Q: What does PBEsol give for a neutral vacant indium site (Va_In) (site 5 of 7) in In7P3As3Sb (Imm2) (28-atom cell, from the pure elements)?
A: The E_f is 3.77 eV.

Task: estimate the PET-OMat-S (machine-learned potential) result for neutral tin on the niobium site (Sn_Nb) in SnNiNb (P6_3/mmc) (36-atom cell, from the pure elements).
Answer: E_f 0.86 eV

Task: estimate the PBEsol result for a neutral vacant oxygen site (Va_O) (site 2 of 4) in Zn6MgO7 (Imm2) (28-atom cell, from the pure elements).
Answer: E_f 4.24 eV

Task: estimate the LDA result for a neutral vacant lanthanum site (Va_La) (next to 4 Bi and 8 La) in BiSnLa6 (P4/mmm) (32-atom cell, from the pure elements) (remark: doubtful: it includes the strain energy of another functional's geometry).
Answer: E_f 1.35 eV

Task: estimate the PBEsol result for neutral zinc on the lanthanum site (Zn_La) in Zn2Cu2La (I4/mmm) (25-atom cell, from the pure elements).
Answer: E_f 2.47 eV

Q: What does PET-OMAD-S+D3(BJ) (machine-learned potential) give for a neutral vacant zinc site (Va_Zn) in Ga2ZnS2Te2 (P1) (35-atom cell, from the pure elements)?
A: The E_f is 1.76 eV.

Task: estimate the HSE06 result for a neutral vacant gallium site (Va_Ga) (site 1 of 2) in Ga4Ca (P-1) (25-atom cell, Ga-rich) (remark: doubtful: it includes the strain energy of another functional's geometry).
Answer: E_f 0.68 eV

Task: estimate the LDA result for a neutral hydrogen interstitial (H_i) in RhBa2 (P-3m1) (36-atom cell, Rh-rich) (remark: doubtful: it includes the strain energy of another functional's geometry).
Answer: E_f -1.14 eV

Task: estimate the LDA result for a neutral vacant germanium site (Va_Ge) (site 2 of 3) in Si2CGe (Pmm2) (48-atom cell, from the pure elements) (remark: doubtful: it includes the strain energy of another functional's geometry).
Answer: E_f -0.18 eV

Q: What does PBEsol give for a neutral vacant nickel site (Va_Ni) in filled beta-Mn-type Ni2Mo3N (24-atom cell, from the pure elements)?
A: The E_f is 2.67 eV.

Q: What does r²SCAN+rVV10 give for neutral phosphorus on the selenium site (P_Se) (site 2 of 2) in Y6GeP2Se3 (P-1) (36-atom cell, from the pure elements)?
A: The E_f is 0.54 eV.

Q: What does PBEsol give for a neutral Ti vacancy (14-fold site) in Ti3WCo2 (P4/mmm) (24-atom cell, from the pure elements)?
A: The E_f is 3.47 eV.

Q: What does HSE06 give for neutral nickel on the magnesium site (Ni_Mg) in Ni4MgAs2 (P4_2/mnm) (28-atom cell, from the pure elements) (remark: doubtful: it includes the strain energy of another functional's geometry)?
A: The E_f is 0.90 eV.

Q: What does BLYP give for a neutral vacant molybdenum site (Va_Mo) in MoWGe4 (Cmmm) (36-atom cell, from the pure elements) (remark: doubtful: it includes the strain energy of another functional's geometry)?
A: The E_f is 0.73 eV.

Q: What does vdW-DF-cx give for a neutral vacant palladium site (Va_Pd) (4-fold site) in Pd6Ge2S (P31m) (27-atom cell, from the pure elements) (remark: doubtful: it includes the strain energy of another functional's geometry)?
A: The E_f is 0.96 eV.

Q: What does MACE-MPA-0 (machine-learned potential) give for a neutral vacant nickel site (Va_Ni) in NiRbBr3 (P6_3/mmc) (30-atom cell, from the pure elements) (remark: not the ground state)?
A: The E_f is 0.78 eV.

Task: estimate the LDA result for a neutral vacant tellurium site (Va_Te) (site 1 of 4) in Zn5CdTe6 (R3) (24-atom cell, from the pure elements) (remark: doubtful: it includes the strain energy of another functional's geometry).
Answer: E_f 3.08 eV

Task: estimate the SevenNet-0 (machine-learned potential) result for a neutral Sn-on-S antisite (site 1 of 2) in Cu2CdSnS3Se (Cm) (32-atom cell, from the pure elements).
Answer: E_f 1.57 eV

Q: What does LDA give for a neutral oxygen interstitial (O_i) in Zn5Cd2MgO8 (Pm) (32-atom cell, from the pure elements) (remark: doubtful: it includes the strain energy of another functional's geometry)?
A: The E_f is 0.99 eV.

Q: What does MACE-MPA-0 (machine-learned potential) give for neutral palladium on the scandium site (Pd_Sc) in Pd2ScLa (P4/mmm) (32-atom cell, from the pure elements)?
A: The E_f is 0.94 eV.

Q: What does LDA give for a neutral vacant zirconium site (Va_Zr) (17-fold site) in Zr5CSb3 (P6_3/mcm) (36-atom cell, from the pure elements) (remark: doubtful: it includes the strain energy of another functional's geometry)?
A: The E_f is 2.98 eV.

Q: What does r2SCAN give for neutral gallium on the ruthenium site (Ga_Ru) (6-fold site) in Ga8Ru3Y3 (C2/m) (28-atom cell, from the pure elements)?
A: The E_f is 0.29 eV.

Q: What does PBEsol give for a neutral vacant carbon site (Va_C) (site 4 of 4) in Sn2Si5C4Ge3 (P1) (28-atom cell, from the pure elements)?
A: The E_f is -0.77 eV.

Q: What does PET-OMat-S+D3(BJ) (machine-learned potential) give for a neutral vacant selenium site (Va_Se) (site 3 of 7) in Ga3In5TeSe7 (Pm) (32-atom cell, from the pure elements)?
A: The E_f is 2.27 eV.